{"compound": "gaseous BH2(SMe)", "system": "name: (methanethiolato)borane", "method": "ωB97M-V//ωB97X-D3(BJ)", "S 3p component of the MO emptied upon vertical ionization [%]": 74, "B 2p component of the MO emptied upon vertical ionization [%]": 16, "H 1s component of the MO emptied upon vertical ionization [%]": 6, "RMS radius of the orbital vacated by vertical ionization [angstrom]": 1.5}
{"compound": "Ru3Sn7", "space_group": "Im-3m", "system": "r2SCAN structure", "method": "HSE06", "⟨vF⟩ [×10⁵ m/s]": 5.03}
{"compound": "gas-phase reaction Pt(Me-amd)2 → Pt(Me-amd) + Me-amd", "system": "Me-amd: N,N'-dimethylacetamidinato", "method": "PBE0-D3(BJ)", "d_reactant(Pt-N), leaving ligand [angstrom]": 2.031, "cumulative Wiberg-Mayer bond order of the leaving ligand to the remaining fragment": 0.94, "Bader charge of the leaving ligand in the reactant [e]": -0.36, "vertical electronic dissociation energy (unrelaxed fragments) [kJ/mol]": 527}
{"compound": "second transition state in the aqueous cleavage of the Si-O bond of Si(OH)3-OH by H2PO4⁻", "system": "3 further explicit waters, etchant at 1 mol/L, associative path; at this point: Si-O breaks", "method": "B3LYP-D4/C-PCM", "distance between the central Si and the leaving O [angstrom]": 2.218, "absolute value of the imaginary frequency [cm⁻¹]": 103}
{"compound": "the reaction PO* → O* + P* on Al-terminated Al3Ti(110)", "method": "rev-vdW-DF2", "remark": "this method missed its lab check; the saddle is mainly another motion than the bond's breaking", "activation energy from the adsorbed reactant [eV]": 0.14}
{"compound": "baddeleyite-type HfO2", "system": "defect pair of a N-on-O substitution and the H interstitial, charge +1, spin 1/2, on the O site with 3 Hf at a mean 2.08 Å, about C1 symmetry, nucleus: O with 4 Hf at 2.15 to 2.29 Å, 2.57 Å from the atom with the most spin", "method": "r²SCAN on HSE06 geometries", "remark": "this charge is never the stable one", "electric quadrupole interaction constant eQV_zz/h of O-17 [MHz]": -0.56, "Voronoi spin population of the atom [electrons]": 0.039}
{"compound": "IrH* → Ir* + H* on Ir(111)", "method": "r²SCAN+rVV10//rev-vdW-DF2", "remark": "this method puts whole depositions too far uphill", "reaction energy with each species adsorbed separately [eV]": 0.08}
{"compound": "Si2Ta", "space_group": "P6222", "system": "0.2 at.% excess Si", "method": "RPBE + transition-state theory with r²SCAN vibrations", "remark": "the same calculation in r2SCAN missed its lab check on diffusion in compounds; a lower path may exist", "diffusion activation energy Q in the c direction at 300 °C for net transport of entire formula units (not tracer diffusion) [eV]": 4.28, "log10 of the mass-transport (not tracer) diffusion coefficient of whole formula units in cm²/s at 100 °C along the c axis": -61.5, "log10 of the mass-transport (not tracer) diffusion coefficient of whole formula units in cm²/s at 300 °C along the c axis": -41.3, "log10 of the mass-transport (not tracer) diffusion coefficient of whole formula units in cm²/s at 400 °C along the c axis": -35.7}
{"compound": "a-Ta2O5 with an OH site density of 4.7 sites/nm²", "system": "reaction O-H* + Ru(EtCp)2 → O-Ru(EtCp)* + EtCpH (Ru(EtCp)2 = bis(ethylcyclopentadienyl)ruthenium) at a full inhibitor layer of butanethiol (bound by BuSH + OH* → C4H9S* + H2O; 3.1 per nm²), 1.27 nm² cell", "method": "ωB97M-V//r²SCAN+rVV10", "remark": "not checked against measurements; one patch of a glass that a learned potential made; the slab has a lower form", "adsorbed-product state energy with respect to the isolated reactants [eV]": 0.69}
{"compound": "Al(acac)(CH₃)₂/Ru(10-11)", "system": "acac: acetylacetonate", "method": "r²SCAN+rVV10//rev-vdW-DF2", "remark": "the same calculation in rev-vdW-DF2 missed its lab check on binding energies", "G_ads (harmonic), 10 Pa, 200 °C [eV]": -2.00, "G_ads (harmonic), 10 Pa, 300 °C [eV]": -1.65, "G_ads (harmonic), 10 Pa, 400 °C [eV]": -1.30}
{"compound": "one H atom filling a single Al vacancy 2.1 Å beneath the Al/Ni-terminated (110) facet of NiAl", "system": "H sits at the side of the vacancy, whose formation is included", "method": "rev-vdW-DF2", "signed vertical distance of H above the clean slab's top atoms [angstrom]": -1.15, "shift of H from its lattice site [angstrom]": 1.05, "nearest-neighbor H–Ni distance [angstrom]": 1.62, "nearest-neighbor H–Al distance [angstrom]": 2.06, "q_Bader(H) [e]": -0.25, "maximum host-atom displacement [angstrom]": 0.17}
{"compound": "free pair of neutral germanium and osmium atoms", "system": "lowest electronic state found, head-on collision, by centre-of-mass energy", "method": "scalar-relativistic Hartree-Fock", "remark": "not checked against measurements", "r_min(E = 300 eV) [angstrom]": 0.898, "r_min(E = 1000 eV) [angstrom]": 0.668, "r_min(E = 3000 eV) [angstrom]": 0.4944}
{"compound": "amorphous oxide with a metal composition of In:Ga:Zn = 10:1:1", "system": "O atom (bonded to 4 In; 2.93 Å from the defect) at an O vacancy holding one H (charge +1; as H on metal; the missing O was bonded to 3 In; nearest metals In at 1.9 Å, In at 2.2 Å, In at 2.8 Å, In at 3.3 Å and In at 3.6 Å)", "method": "HSE06 on r²SCAN geometries", "remark": "such values missed their lab check; a learned potential made the glass", "nuclear quadrupole coupling constant C_Q of ¹⁷O [MHz]": 3.49}
{"compound": "vacant O site in amorphous Ga–Zn oxide (Ga:Zn = 1:2)", "system": "156-atom sample no. 1", "method": "HSE06 + transition-state theory with r²SCAN prefactors", "remark": "a learned potential made the glass; not checked against measurements", "log10 D (cm²/s) at 100 °C, EF at the CBM, with trapping in charge state 0": -23.7, "log10 D (cm²/s) at 200 °C, EF at the CBM, with trapping in charge state 0": -18.8, "log10 D (cm²/s) at 300 °C, EF at the CBM, with trapping in charge state 0": -15.6, "log10 D (cm²/s) at 400 °C, EF at the CBM, with trapping in charge state 0": -13.4}
{"compound": "Si-I", "system": "Ta interstitial, charge +1, spin 1, about C3v symmetry, nucleus: Ta with 10 Si at 2.44 to 2.81 Å, part of the defect and with the most spin", "method": "DD-PBE0 on HSE06 geometries", "remark": "transition-metal guests' couplings missed their lab check; the ground state is unsure; sensitive to the k-mesh; the orbital term is left out, and may be large; the isotropic part lacks core polarization", "dipolar hyperfine coupling constant of ¹⁸¹Ta (T in A∥ = a_iso + 2T) [MHz]": -10.9}
{"compound": "the reaction chain-C6* → CCCCC* + C* on Al/Ir-terminated IrAl(110)", "system": "chain-C6: a chain of bare carbon atoms", "method": "optB88-vdW//rev-vdW-DF2", "remark": "the same calculation in rev-vdW-DF2 missed its lab check", "activation energy from the adsorbed reactant [eV]": 1.97}
{"compound": "amorphous GaZnO_x (Ga/Zn = 5/1)", "system": "O vacancy holding one H (charge 0; as H on metal; the missing O was bonded to 2 Ga and 1 Zn; nearest metals Ga at 1.8 Å, Zn at 2.0 Å, Ga at 2.2 Å, Ga at 2.6 Å and Ga at 2.8 Å)", "method": "HSE06", "remark": "not checked against measurements; a learned potential made the glass", "energy relative to the average of the states with one more and one fewer electron (positive means this form is never stable) [eV]": 0.94}
{"compound": "a-SiO2 with an OH site density of 4.1 sites/nm²", "system": "reaction [C11H19O2]* + HfCl4 → Cl* + [C11H19O2]HfCl3 at a full inhibitor layer of 2,2,6,6-tetramethyl-3,5-heptanedione (enol) (bound by Hthd + OH* → C11H19O2* + H2O; 1.4 per nm²), 1.45 nm² cell", "method": "rev-vdW-DF2//r²SCAN+rVV10", "remark": "not checked against measurements; an unconfirmed saddle; one patch of a glass that a learned potential made; the reference layer relaxed to a lower form; the slab has a lower form", "transition-state energy relative to the separated reactants [eV]": 1.45, "transition-state energy relative to the adsorbed state [eV]": 2.27}
{"compound": "a-InGaZnO4 obtained at a quenching rate of 270 K ps⁻¹", "system": "O atom (bonded to 1 In, 1 Ga and 1 Zn at 1.82 to 2.10 Å), defect-free, quenched sample 2", "method": "LAK on r²SCAN geometries", "remark": "such values missed their lab check; a learned potential made the glass", "nuclear quadrupole coupling constant C_Q of ¹⁷O [MHz]": 5.24}
{"compound": "reaction BOF(g) + e⁻ → BF⁺(g) + O⁻(g) + e⁻", "method": "PBE0-D3(BJ)//ωB97X-D3(BJ)", "remark": "not checked against measurements", "thermochemical threshold at 0 K [eV]": 16.93}
{"compound": "amorphous HfO2/amorphous InGaZnO4 heterostructure", "system": "mean line of the regular O atoms inside the amorphous InGaZnO4 in a stack", "method": "r²SCAN ΔSCF on HSE06 geometries", "remark": "one small model of the interface", "binding energy (BE) of oxygen 1s electrons referred to the top of the valence band of amorphous InGaZnO4, calibrated using one measured line [eV]": 528.61}
{"compound": "clean Al(110) surface after uptake of 13.3 I atoms/nm²", "system": "removal of one surface atom as Al(g), 0.90 nm² cell", "method": "r²SCAN+rVV10", "remark": "not checked against measurements; a rebuilt layer, which a real surface needn't reach; an upper bound", "E_removal (easiest site found, any ligands from the surface) [eV]": 2.33}
{"compound": "amorphous oxide with a metal composition of In:Ga:Zn = 1:1:2", "system": "O atom (bonded to 2 In and 2 Zn; 2.66 Å from the defect) at an O vacancy holding two H (charge +2; as one H on metal and a hydroxyl; the missing O was bonded to 3 In and 1 Zn; nearest metals Zn at 1.9 Å, In at 2.0 Å, In at 2.3 Å, In at 2.9 Å and Zn at 3.7 Å)", "method": "r²SCAN", "remark": "such values missed their lab check; a learned potential made the glass", "nuclear quadrupole coupling constant C_Q of ¹⁷O [MHz]": -3.36, "quadrupolar asymmetry parameter ηQ": 0.65}
{"compound": "an isolated pair of neutral Mn and W atoms", "system": "lowest electronic state found, relative to the separate atoms", "method": "scalar-relativistic MP2", "remark": "not checked against measurements", "interaction energy at a separation of 0.9 Å [eV]": 206.7}
{"compound": "gaseous IrCp(py)", "system": "name: (cyclopentadienyl)(pyridine)iridium", "method": "PBE0-D3(BJ)//ωB97X-D3(BJ)", "remark": "not checked against measurements; the ion is at best metastable", "vertical detachment energy of the rearranged anion [eV]": 1.39}
{"compound": "4H-CSi", "space_group": "P63mc", "system": "Pt-on-C substitution, 4H polytype, quasi-cubic (k) C site, neutral, 1e20 defects/cm³", "method": "r²SCAN + T-matrix and Boltzmann transport", "remark": "this method missed its lab check", "in-plane (⊥ c) lattice thermal conductivity at 300 K [W/m·K]": 117, "lattice thermal conductivity along the c axis at 300 K [W/m·K]": 107}
{"compound": "amorphous oxide with a metal composition of In:Ga:Zn = 3:1:2", "system": "In atom (bonded to 5 O at 2.04 to 2.17 Å), defect-free, quenched sample 2", "method": "LAK on r²SCAN geometries", "remark": "such values missed their lab check, which had only other elements; a learned potential made the glass", "¹¹⁵In nuclear quadrupole coupling constant (C_Q) [MHz]": -183}
{"compound": "AlN", "space_group": "P63mc", "system": "Li_i at the (11-20) prismatic stacking fault (PSF), with a shift of 1/2[1-101], charge +1", "method": "r²SCAN", "Bader charge of Li at the lowest-energy site in the fault [e]": 0.87, "dNN(Li), lowest-energy fault site [angstrom]": 2.027, "Bader charge of Li far from the fault [e]": 0.84, "distance between Li and its closest neighboring atom, far from the fault [angstrom]": 1.922}
{"compound": "the reaction Al(CH3CH(CH2)CH3)2(CH3)* → Al(CH3CH(CH2)CH3)2* + CH3* on Al-terminated Al3Ta(110)", "method": "rev-vdW-DF2", "aluminum-carbon distance in the activated complex (bond being broken) [angstrom]": 3.63, "magnitude of the TS imaginary frequency with the slab atoms held fixed [cm⁻¹]": 96, "net Bader charge on the adsorbate in the activated complex [e]": -1.17, "ΔZPE‡ (forward) [eV]": -0.04}
{"compound": "gas-phase dissociation WO2(OH)(OtBu)⁻ → WO(OH)(OtBu) + O⁻", "method": "ωB97M-V//ωB97X-D3(BJ)", "remark": "not checked against measurements", "dissociation energy D_0 [eV]": 6.37}
{"compound": "Cu adatom on Cu(110), 1.5% biaxial compression", "method": "PBEsol", "remark": "not checked against measurements", "minimum activation energy for surface diffusion by hopping [eV]": 0.341, "activation energy for adatom hopping in the second easiest direction [eV]": 1.304, "Ea (exchange mechanism, adatom with surface atom) [eV]": 0.344}
{"compound": "amorphous oxide with a metal composition of In:Ga:Zn = 1:3:6", "system": "84 O atoms, defect-free, quenched sample 1", "method": "r²SCAN", "remark": "not checked against measurements; a learned potential made the glass", "initial-state O 1s core-electron binding energy (CEBE) relative to the mean of all O atoms, averaged across the 10 with bonds to 2 Ga and 1 Zn [eV]": 0.04, "initial-state O 1s core-electron binding energy (CEBE) relative to the mean of all O atoms, averaged across the 6 with bonds to 2 Ga and 2 Zn [eV]": 0.54, "initial-state O 1s core-electron binding energy (CEBE) relative to the mean of all O atoms, averaged across the 9 with bonds to 1 Ga and 2 Zn [eV]": -0.26, "initial-state O 1s core-electron binding energy (CEBE) relative to the mean of all O atoms, averaged across the 17 with bonds to 1 Ga and 3 Zn [eV]": 0.09, "average initial-state O 1s XPS chemical shift from the overall mean binding energy for the 3 atoms coordinated to 2 In, 1 Ga and 1 Zn [eV]": 0.25, "average initial-state O 1s XPS chemical shift from the overall mean binding energy for the 8 atoms coordinated to 1 In, 1 Ga and 1 Zn [eV]": -0.26}